Task: estimate the DFT-r2SCAN result for the B-H interstitial pair in Mo (molybdenum) (Im-3m) (108-site supercell, B–H distance 2.51 Å, 2 shared host neighbors, B coordinated by 6 Mo and H by 4 Mo) (remark: not checked against measurements).
Answer: binding energy of the complex (positive if association is favoured) 0.067 eV

Q: What does RPBE on rescaled r2SCAN geometries give for the Ag-S pair (Ag on Cu's site and S on Cu's site) in Cu (Fm-3m) (108-site supercell, 3.59 Å apart, on lattice sites 3.57 Å apart, sharing 4 host neighbours) (remark: the same calculation in r2SCAN missed its lab check on indium's pairs in Cu and Ag)?
A: The binding energy of the complex (positive if association is favoured) is 0.016 eV.